First-principles data

Q: What does transition-state theory on rev-vdW-DF2//r2SCAN+rVV10 give for the reaction O-H* + MoO2Cl2 → O-MoO2Cl* + HCl at a full inhibitor layer of pivalic acid (bound by tBuCOOH + OH* → C5H9O2* + H2O; 2.8 per nm²) on OH-terminated amorphous SiO2 (4.1 OH nm⁻²) (1.45 nm² cell, gas at 10 Pa) (remark: not checked against measurements; one patch of a glass that a learned potential made; the slab has a lower form; with estimated vibrations)?
A: The Arrhenius activation energy for reaction from the adsorbed state (400 °C) is 0.74 eV, the log10(k/s⁻¹) from the adsorbed state at 400 °C is 7.7, the log10 of the reverse rate constant in s⁻¹ at 400 °C is 11.4 and the lg of the reactive collision probability at the surface at 400 °C is -6.5.

Task: estimate the transition-state theory on r2SCAN+rVV10 result for the reaction HfCl4 → HfCl3* + Cl* at a full inhibitor layer of diethyl sulfide (bound by Et2S → C2H5S* + C2H5*; 2.7 per nm²) on pristine W(110) (1.48 nm² cell, gas at 10 Pa) (remark: not checked against measurements; from a constrained structure, not a true saddle; the top may be a constrained point on the way into the layer; with estimated vibrations).
Answer: Arrhenius activation energy for reaction from the adsorbed state (250 °C) 0.68 eV, log10(A / s⁻¹) for the reaction from the adsorbed state at 250 °C 12.1, log10(k/s⁻¹) from the adsorbed state at 250 °C 5.5, log10 of the reverse rate constant in s⁻¹ at 250 °C 1.7 and log10 of the gross forward rate per site in s⁻¹ at 250 °C, not corrected for the reverse reaction -3.0

Q: What does transition-state theory on r2SCAN+rVV10 give for the reaction Cl* + SiMe3(NMe2) → NMe2* + SiMe3Cl (SiMe3(NMe2) = (dimethylamino)trimethylsilane) on β-Si3N4(0001) with Cl and NH coverages of 6.0 and 6.0 nm⁻² (1.50 nm² cell, gas at 10 Pa) (remark: this method missed its lab check on sticking probabilities; the saddle covers only part of the step)?
A: The Arrhenius activation energy for reaction from the adsorbed state (250 °C) is 3.70 eV, the log10(A / s⁻¹) for the reaction from the adsorbed state at 250 °C is 7.9, the log10(k/s⁻¹) from the adsorbed state at 250 °C is -27.8, the log10 of the reverse rate constant in s⁻¹ at 250 °C is -27.8 and the lg of the reactive collision probability at the surface at 250 °C is -41.3.

Q: What does transition-state theory on rev-vdW-DF2//r2SCAN+rVV10 give for the reaction [C4H7O]* + MoCl5 → Cl* + [C4H7O]MoCl4* at a full inhibitor layer of butanal (bound by butanal → C4H7O* + ½ H2; 3.8 per nm²) on bare Ru(0001) (1.57 nm² cell, gas at 10 Pa) (remark: not checked against measurements; from a constrained structure, not a true saddle; the adsorbed precursor is ionized, so this holds only at about one per cell; the rate leaves out the wait in a deeper state, so may be far too fast; the top may be a constrained point on the way into the layer; with estimated vibrations)?
A: The Arrhenius activation energy for reaction from the adsorbed state (400 °C) is 0.23 eV and the log10(k/s⁻¹) from the adsorbed state at 400 °C is 10.4.

Q: What does transition-state theory on r2SCAN+rVV10 give for the reaction [C4H10O3P]H* + Hf(MeCp)2Me(OMe) → [C4H10O3P]Hf(MeCp)2(OMe)* + CH4 (Hf(MeCp)2Me(OMe) = methoxo(methyl)bis(methylcyclopentadienyl)hafnium) at a full inhibitor layer of butylphosphonic acid (bound by BuPO3H2 + OH* → PC4H10O3* + H2O; 3.3 per nm²) on OH-terminated amorphous HfO2 (6.7 OH nm⁻²) (1.19 nm² cell, gas at 10 Pa) (remark: not checked against measurements; one patch of a glass that a learned potential made; with estimated vibrations)?
A: The Arrhenius activation energy for reaction from the adsorbed state (250 °C) is 0.93 eV, the log10(A / s⁻¹) for the reaction from the adsorbed state at 250 °C is 12.3, the log10(k/s⁻¹) from the adsorbed state at 250 °C is 3.3 and the lg of the reactive collision probability at the surface at 250 °C is -7.7.

Task: estimate the transition-state theory on optB88-vdW//r2SCAN+rVV10 result for the reaction Mo(NMe2)4 → Mo(NMe2)3* + NMe2* (Mo(NMe2)4 = tetrakis(dimethylamido)molybdenum) at a full inhibitor layer of bis(dimethylamino)dimethylsilane (bound by SiMe2(NMe2)2 → SiC6H17N2* + ½ H2; 2.0 per nm²), less one molecule per cell, on bare Mo(110) (1.54 nm² cell, gas at 10 Pa) (remark: not checked against measurements; from a constrained structure, not a true saddle; the inhibitors move aside, over an unknown barrier; with estimated vibrations).
Answer: Arrhenius activation energy for reaction from the adsorbed state (250 °C) 0.27 eV, log10(k/s⁻¹) from the adsorbed state at 250 °C 10.5, log10 of the reverse rate constant in s⁻¹ at 250 °C 6.8 and log10 of the gross forward rate per site in s⁻¹ at 250 °C, not corrected for the reverse reaction 4.1

Task: estimate the transition-state theory on r2SCAN+rVV10 result for the reaction [C4H9O3P]H* + MoCl5 → [C4H9O3P]MoCl4* + HCl at a full inhibitor layer of butylphosphonic acid (bound by BuPO3H2 → PC4H10O3* + ½ H2; 5.4 per nm²) on pristine Cu(111) (1.48 nm² cell, gas at 10 Pa) (remark: not checked against measurements; from a constrained structure, not a true saddle; the adsorbed precursor is ionized, so this holds only at about one per cell; with estimated vibrations).
Answer: Arrhenius activation energy for reaction from the adsorbed state (400 °C) 3.44 eV, log10(A / s⁻¹) for the reaction from the adsorbed state at 400 °C 12.7 and log10(k/s⁻¹) from the adsorbed state at 400 °C -13.0

Q: What does transition-state theory on rev-vdW-DF2//r2SCAN+rVV10 give for the reaction O-H* + GeH4 → O-GeH3* + H2 on OH-terminated amorphous Al2O3 (7.2 OH nm⁻²) (1.11 nm² cell, gas at 10 Pa) (remark: this method missed its lab check on sticking probabilities; a higher saddle may lie on the way; a lower path may exist; includes a surface proton's move; one patch of a glass that a learned potential made; other bonds change too; the slab has a lower form)?
A: The Arrhenius activation energy for reaction from the adsorbed state (250 °C) is 1.52 eV and the log10(k/s⁻¹) from the adsorbed state at 250 °C is -3.8.